tetragonal FeMnV2 in #123 / DFT (r2SCAN) (remark: doubtful: it includes the strain energy of another functional's geometry) / formation energy from the elements -0.1 eV/atom